Simulation summary

TaV2W3 [P4/mmm], neutral C interstitial, 24-atom cell by DFT-r2SCAN → largest displacement of a host atom 0.298 Å
Hf₂MoPd(110) surface [P4/mmm, tetragonal], 4.7 Å thick layer by vdW-DF-cx (remark: doubtful: it includes the strain energy of another functional's geometry) → surface energy 2.39 J/m²
Cu2CdSiS4 [Pmn21], Rh substituting for Cu, 1 in 8 by DFT-r2SCAN → net magnetic moment of the simulation cell (spin only) 2 μ_B, maximum atom-resolved spin moment 1.229 μ_B
Zr₂NbRh [P4/mmm, tetragonal] by DFT-PBEsol (remark: doubtful: the cell is unstable against strain in DFT) → C11 171.2 GPa, C12 188.3 GPa, C13 113.3 GPa, C33 201.8 GPa, C44 60.67 GPa
KZnAs [P6̄m2, hexagonal], point defect Si_As, site fraction 1/12 by PET-OMat-S (machine-learned potential) → substitution energy E_sub 1.69 eV
ZrW₂O₈ [Pmn2₁, orthorhombic], point defect W_Zr×, calculated in a cell of 44 atoms by DFT-PBEsol → net magnetic moment of the simulation cell (spin only) 2 μ_B, maximum atom-resolved spin moment 0.716 μ_B
ZrCo₂P₂, (100) film, around 7 Å in thickness, indices relative to the ordered structure's axes by DFT-PBEsol → electron work function 4.58 eV
BaCaMnTe₃ [Cmcm, orthorhombic], point defect As_Te (6-fold site), site fraction 1/18 by PBEsol+DMFT (remark: not the ground state) → largest screened d-shell local moment in the paramagnetic phase 4.771 μ_B, maximum short-time (τ = 0) d-shell moment 4.796 μ_B